DFT results

Q: What does TPSS give for a neutral Ge vacancy (site 1 of 2) in orthorhombic Ge2 O8 Si1 Sn1 (Cmm2, No. 35) (cell size N_atoms = 24)?
A: The calculated maximum gap around the Fermi energy is 1.579 eV and the calculated gap between the highest occupied and lowest unoccupied levels is 0.000 eV.